Simulation summary

[GLLB-SC] tin(IV) bromide (P2_1/c, No. 14), pressurized to 2 GPa: electron band mass = 0.61 m0
[MACE-MPA-0 (machine-learned potential)] KLi2PS4 (I-42m, No. 121): E_f = -0.98 eV per atom
[DFT-PBE] ScZnAlC2 (P-4m2, No. 115): computed direct band gap = 0.628 eV
[PET-OMAD-S (machine-learned potential)] Pt2Bi (P4/nmm, No. 129), under biaxial strain of +0.5% in the (100) plane: strain energy = 0.077 meV atom⁻¹, average in-plane stress (tensile positive) = 0.055 GPa
[SevenNet-0 (machine-learned potential)] sodium metaborate (P2_1/c, No. 14): K0 = 43 GPa
[DFT-PBE] Au3Cu (Pm-3m, No. 221), under biaxial strain of +1.5% in the (001) plane: lowest Γ-point phonon frequency excluding acoustic modes (imaginary reported as negative) = 71.26 1/cm
[DFT-PBE] K4CrPtF12 (R-3m, No. 166), under biaxial strain of +0.5% in the (0001) plane: magnetic moment = 0.11 Bohr magnetons per atom
[PBE+D3(BJ)] WSSe (P-6m2, No. 187), P-6m2 chemical order, 30% hetero-pairs: mass density = 8.780 g/cm³, nearest-neighbor distance averaged over all atoms = 2.473 Å
[DFT-PBE] BaCaMn2O6 (P4/mmm, No. 123), under biaxial strain of +1% in the (001) plane (remark: not the ground state): atomic volume = 11.7 Å³/atom
[DFT-PBE] Fe2OTe (P21/m), on the lattice of Co2OTe: nearest-neighbor distance averaged over all atoms = 2.232 Å, average Fe-site bond length (3 nearest neighbors) = 2.157 Å
[DFT-PBE] Li2InPb (Fm-3m, No. 225): G_VRH = 14.49 GPa, Young's modulus E in the Hill approximation = 37.96 GPa, stiffness matrix element C11 = 42.81 GPa, stiffness matrix element C12 = 28.65 GPa, stiffness matrix element C44 = 23.30 GPa, isotropic Poisson ratio (VRH) = 0.310
[DFT-PBEsol] RuCoNiSi6 (P3m1, No. 156), pressurized to 1.5 GPa: a = 3.818 Å, c = 9.516 Å, mass density = 5.351 g/cm³, nearest-neighbor distance averaged over all atoms = 2.313 Å, shortest Ni–X distance (X in the first shell) = 2.329 Å, longest Ni bond length in the first coordination shell = 2.350 Å
[DFT-PBE] GeSi2 (Cm, No. 8), +0.75% uniaxial strain parallel to [001]: orientationally averaged effective hole mass (harmonic average) = 0.176 m0, strain energy = 0.447 meV atom⁻¹, axial stress under uniaxial loading (tensile positive) = 0.911 GPa
[rev-vdW-DF2] GaBNSb (Pmm2, No. 25): electronic density of states near the Fermi level (within about 0.2 eV) = 0.303 states/eV per atom
[BLYP] Ag2CoAl (P3m1), at 2.5 GPa (remark: doubtful): mean Fermi speed = 4.007 10⁵ m/s
[PW91] ordered Hf0.25Ti0.75Si (Pmmm, No. 47): electronic density of states near the Fermi level (within about 0.2 eV) = 0.551 states/eV per atom